ordered CdAl$_{1.5}$In$_{0.5}$O$_4$ (R-3m, #166); PBEsol+D3 (remark: doubtful: it includes the strain energy of another functional's geometry); ΔH$_f$ -2.30 eV atom⁻¹
Fe$_6$PtPdNi$_4$ intermetallic (P4mm, #99); DFT (LDA) (remark: doubtful: it includes the strain energy of another functional's geometry); ΔH$_f$ 0.01 eV atom⁻¹